Computed values

Si3Sn (No. 5) by PBE => formation energy per atom 0.25 eV per atom
Sr2HfSnO6 (Fm-3m) by PBEsol => formation energy per atom -2.91 eV per atom
B2CoPt (No. 38) by SevenNet-l3i5 (machine-learned potential) => formation energy per atom -0.04 eV per atom
Y3Sc2InN6 (Cm) by PBEsol => formation energy per atom -1.58 eV per atom
B2 RuTa (Pm-3m) by TPSS => formation energy per atom -0.27 eV per atom
V6PdSi (Pm-3) by MACE-MPA-0 (machine-learned potential) => formation energy per atom -0.30 eV per atom
BaO6PbZr2 (No. 38) by PBE => formation energy per atom -2.89 eV per atom
CdK2O6Se2 (No. 166) by r2SCAN (remark: doubtful: it includes the strain energy of another functional's geometry) => formation energy per atom -1.43 eV per atom
Co2Pt2GeSi3 (Pm) by PET-OMat-S (machine-learned potential) => formation energy per atom -0.54 eV per atom
ClCsO3 (No. 11) by TPSS (remark: doubtful: it includes the strain energy of another functional's geometry) => formation energy per atom -0.68 eV per atom; vs experiment: ClCsO3 (R3m): formation enthalpy = -395.8 kJ/mol (single crystal, 298 K)
Ge2O8SiSn (No. 44) by PBEsol => formation energy per atom -1.94 eV per atom
Fe4P2Y (No. 136) by PBE => formation energy per atom -0.70 eV per atom
PbZrCO (P3m1) by rev-vdW-DF2 => formation energy per atom -0.65 eV per atom
C6HfSi5 (No. 146) by PBE => formation energy per atom -0.17 eV per atom
KMgSb (No. 186) by PET-OMat-S (machine-learned potential) => formation energy per atom -0.41 eV per atom
C2Mo (No. 180) by PET-MAD-S 1.6 (machine-learned potential) => formation energy per atom 1.23 eV per atom
CuSbTe2O8 (Pm) by PBEsol => formation energy per atom -0.81 eV per atom
Fe2GeSi (No. 187) by LDA (remark: doubtful: it includes the strain energy of another functional's geometry) => formation energy per atom -0.37 eV per atom
FeMnNi6 (No. 123) by PBEsol => formation energy per atom -0.09 eV per atom
AlCN2Ta2 (No. 6) by WC (remark: doubtful: it includes the strain energy of another functional's geometry) => formation energy per atom -0.72 eV per atom
HfO4Zr (No. 113) by PBEsol => formation energy per atom -3.56 eV per atom
BiCs4I12Nb (No. 166) by r2SCAN => formation energy per atom -1.28 eV per atom
SrPbZrHfO6 (I-4) by PBE (remark: doubtful: it includes the strain energy of another functional's geometry) => formation energy per atom -2.89 eV per atom
BaMg2P2 (No. 164) by PBEsol => formation energy per atom -0.96 eV per atom